Simulation summary

## surface decomposition of AlI2* to AlI* + I* on the Al termination of Al3Ti(110)
r2SCAN+rVV10//rev-vdW-DF2 results
remark: the same calculation in rev-vdW-DF2 missed its lab check; the top lies below the separated reactants or products
forward barrier E_a,fwd, referenced to the adsorbed reactant: 0.26 eV

## surface reaction CF3_ads → CF2_ads + F_ads on single-crystal Ru(0001)
r2SCAN+rVV10//rev-vdW-DF2 results
remark: the same calculation in rev-vdW-DF2 missed its lab check
forward barrier E_a,fwd, referenced to the adsorbed reactant: 0.12 eV

## reaction cyclo[CCHCHCHCH]* → cyclo[CCCHCHCH]* + H* on Al/Sc-terminated Al3Sc(111) precovered with 13.8 Al per nm², 1.16 nm² cell
optB88-vdW//rev-vdW-DF2 results
remark: the same calculation in rev-vdW-DF2 missed its lab check on clean surfaces' barriers
forward barrier E_a,fwd, referenced to the adsorbed reactant: 1.01 eV
ΔE_TS relative to the clean surface (gas-phase reference for both): 0.27 eV

## TaCl* dissociation to Ta* and Cl* on the Al-terminated Al3Ta(110) surface
RPBE//rev-vdW-DF2 results
forward barrier E_a,fwd, referenced to the adsorbed reactant: 1.05 eV

## surface reaction SiCl3_ads → SiCl2_ads + Cl_ads on single-crystal Mo(110)
optB88-vdW//rev-vdW-DF2 results
remark: the same calculation in rev-vdW-DF2 missed its lab check; the saddle is mainly another motion than the bond's breaking
forward barrier E_a,fwd, referenced to the adsorbed reactant: 0.02 eV

## surface decomposition of PF3* to PF2* + F* on the Al termination of RuAl(100)
optB88-vdW//rev-vdW-DF2 results
remark: the same calculation in rev-vdW-DF2 missed its lab check; an adsorbate has partly split; the saddle has no imaginary mode on a rigid slab; the top lies below the separated reactants or products
forward barrier E_a,fwd, referenced to the adsorbed reactant: -0.01 eV

## surface reaction CH3CH2CH2CH_ads → CH3CH2CH2C_ads + H_ads on single-crystal Rh(111)
RPBE//rev-vdW-DF2 results
forward barrier E_a,fwd, referenced to the adsorbed reactant: 0.02 eV

## CH3NCH* → CH3N* + CH* on the Si-terminated (10-11) surface of hexagonal MoSi2
RPBE//rev-vdW-DF2 results
remark: the barrier may be too low, as DFT didn't follow the whole path
forward barrier E_a,fwd, referenced to the adsorbed reactant: 1.19 eV